Computed values

Calculations on [CH3][N]1[SiH]2[N]([CH3])[C]12[CH3] adsorbed on Ir(111) with optB88-vdW//rev-vdW-DF2 (remark: the same calculation in rev-vdW-DF2 missed its lab check; a pose with a barely broken bond is lower; some starts fell apart, so it may be short-lived) yield a ΔE_ads (negative for stable adsorption) of -3.91 eV and a formation energy w.r.t. CH4(g) + NH3(g) + SiH4(g) + H2(g) of 1.40 eV.
With DFT-r2SCAN, we obtain for Al interstitial migration in molybdenum disilicide [I4/mmm, no. 139] (remark: not checked against measurements; may not be converged with the cell's size) an E_sol of Al at the highest saddle point (μ_Al = E_bulk) of 6.00 eV.
With r2SCAN-D4//ωB97X-D3(BJ), we obtain for the gas-phase dissociation BMe(AsH3) → BMe + AsH3 (remark: not checked against measurements; a ground state's spin is unsure) a BDE(0 K) of 0.18 eV.
Calculations on the Mn_i defect in 3C-silicon carbide [F-43m, no. 216] (chemical potentials referenced to the elemental phases) with r2SCAN with HSE06 band edges (remark: a lower state may be missing; not checked against measurements) yield a formation energy (EF = Eg/2) of 4.36 eV and an energetically most favorable charge state, Fermi level halfway between VBM and CBM of 2 e.
With LAK with a full core hole on r2SCAN geometries, we obtain for an O atom (neighbours Zn at 1.90 Å (which has 4 O), Zn at 2.03 Å (5 O), In at 2.19 Å (5 O), In at 2.29 Å (5 O)) in amorphous In-Ga-Zn-O (In:Ga:Zn = 3:1:2) (defect-free, melt-quenched sample 1, broadened by 1 eV, energy scale aligned to the experimental peak of ZnO) (remark: such values missed their lab check; a learned potential made the glass) an O K-edge absorption onset at a cross section of 0.25 Mb of 531.46 eV, an O K-edge absorption centroid position in the 528–548 eV window of 538.45 eV, an O K-edge NEXAFS peak position (1st of 2) of 533.0 eV and an energy position of oxygen K-edge XANES peak 2 of 2 of 538.3 eV.
Calculations on an In atom (neighbours O at 2.06, 2.16, 2.18, 2.19, 2.24 and 2.28 Å; nearest metal Zn at 3.01 Å; 4.04 Å from the defect) at an O vacancy (charge +1; the missing O was bonded to 1 Ga and 2 Zn; nearest metals Ga at 1.5 Å, Zn at 1.8 Å, Zn at 2.1 Å, Zn at 3.4 Å and Ga at 3.6 Å) in amorphous InGaZnO4 with a low mass density of 5.24 g cm⁻³ with DFT-r2SCAN (remark: not checked against measurements; a learned potential made the glass; this method's Ga and In couplings were 30 to 70% too small in two measured radicals; the isotropic part lacks core polarization; this form is never the stable one in HSE06) yield an A_iso(¹¹⁵In) of 85.5 MHz, a principal value of A(¹¹⁵In) with the smallest magnitude of 81.8 MHz, a principal value of A(¹¹⁵In) with the second-largest magnitude of 82.4 MHz and a largest-magnitude principal value of the ¹¹⁵In hyperfine tensor of 92.3 MHz.
Calculations on the reaction MoO2Cl2 → MoO2Cl* + Cl* at a full inhibitor layer of trimethylamine (bound by NMe3 → C3H8N* + ½ H2; 3.3 per nm²), less one molecule per cell, on clean molybdenum (110) surface (surface cell area 1.54 nm², p = 10 Pa) with transition-state theory on optB88-vdW//r2SCAN+rVV10 (remark: not checked against measurements; an unconfirmed saddle; its electronic state is in doubt; the product can fall back, so it assumes a further step that takes 1 s; with estimated vibrations) yield a log10 of the site-normalised net rate (s⁻¹) at 250 °C, parallel reactions not considered of 3.6, a log10 of the site-normalised net rate (s⁻¹) at 400 °C, parallel reactions not considered of 2.9 and a log10 of the site-normalised net rate (s⁻¹) at 550 °C, parallel reactions not considered of 2.4.
Calculations on the gas-phase reaction VH4 + H2O → VH3(OH) + H2 with PBE0-D3(BJ) (remark: not checked against measurements) yield a heat of reaction at 298 K (ΔH, negative if exothermic) of -175.0 kJ mol⁻¹ and a reaction entropy change at 298 K, 1 bar of -11 J/(mol K).